Computed values

crystal & space group & system & theory & theoretical band gap E$_{g}$ [eV] \\
\hline
ordered SnS$_{1.5}$Se$_{0.5}$ & Cm & (100) plane strained biaxially by +2.4%, remaining dimensions unchanged & BLYP+D3(BJ) & 0.69 \\